At the r²SCAN level, TiAlSi [Cmcm] shows a magnetic moment per atom of 0.00 Bohr magnetons per atom.

According to r²SCAN, Ni3O4(OH)2 [P-1] has a V/N of 8.8 Å³ per atom.

According to r²SCAN, Ba2FeSnO6 [P4mm] has a magnetic moment per atom of 0.40 Bohr magnetons per atom.

According to r²SCAN, Li2TaSbO6 [Pnn2] has a formation enthalpy of -2.36 eV/atom.